First-principles data

At the r2SCAN level, rhombohedral GaAl$_{3}$P$_{3}$Sb (R3m) shows a reciprocal of the direction-averaged inverse hole effective mass of 0.276 m₀.
At the PBEsol level, tetragonal MgZn$_{2}$WN$_{4}$ (I$\bar{4}$2m) shows an electron band mass of 0.60 m₀.
According to PBEsol, Hg4CdSe2Te3 (Imm2) (+1% biaxial strain in the (010) plane) has a calculated VBM–CBM gap of 0.00 eV.
At the r2SCAN level, trigonal CaInCrF$_{6}$ (P312) (keeping the CaInVF$_{6}$ lattice) shows a highest spin magnetic moment among all atomic sites of 2.562 Bohr magnetons.
According to MACE-MPA-0 (machine-learned potential), gupeiite (Fe$_{3}$Si) (under uniaxial strain of -3.6% in the [110] direction, other dimensions fixed) (remark: without LO-TO splitting) has a highest optical phonon frequency at Γ of 340 1/cm.
According to optPBE-vdW, Ga2SbAs (Cm) has an excess enthalpy over a mechanical mixture of P63mc GaAs and P63mc GaSb of 28.52 meV/atom.
According to r2SCAN, Na2HgBr2I2 (P1) has a volume of 39.9 Å3/atom.
At the r2SCAN level, monoclinic Y$_{4}$Hf$_{3}$ZrBi$_{4}$ (C2/m) shows a mean Bi-site bond distance (CN = 9) of 3.140 angstrom.
According to LAK, orthorhombic Y$_{2}$Pd$_{2}$CdHgGe$_{4}$ (C222) (remark: doubtful: it includes the strain energy of another functional's geometry) has a formation energy from the elements of -0.35 eV/atom.
According to RS-DDH+SOC, tetragonal Cs$_{3}$RbS$_{2}$ (P$\bar{4}$m2) has a calculated lowest direct band-gap energy E$_{dir}$ of 3.887 eV.
At the PBEsol level, tetragonal Cu$_{2}$TlBSe$_{4}$ (I$\bar{4}$) shows a S-wave velocity of the polycrystalline material of 2.041 km s⁻¹ and a Debye temperature from elastic constants of 248.7 K.
At the PBEsol level, orthorhombic Cd$_{5}$S$_{3}$Te$_{2}$ (Imm2) shows a formation energy from the elements of -0.51 eV/atom.
At the r2SCAN level, monoclinic La$_{4}$SnGe$_{3}$ (Cm) (biaxial ε$_{∥}$ = -2%, (010) plane) shows a lowest optical-branch frequency at the BZ center (negative for an imaginary mode) of 62.32 1/cm.
According to HSE06, tetragonal W$_{4}$MoC$_{4}$ (I4/m) has a volume of 10.9 Å3/atom.
At the rev-vdW-DF2 level, monoclinic Li$_{2}$ScBiTe$_{4}$ (P2/m) (remark: without LO-TO splitting) shows a highest optical phonon frequency at Γ of 237 1/cm.
At the PBEsol level, tetragonal W$_{8}$Hg (I4/mmm) (+1.2% uniaxial strain parallel to [001]) shows a lowest optical-branch frequency at the BZ center (negative for an imaginary mode) of 65.15 1/cm.